Calculated properties

Within r2SCAN+U, Sr2AlMoO6 in I4/mmm, #139 is found to have a separation of the two highest valence bands in the VBM spin channel of 1.41 eV.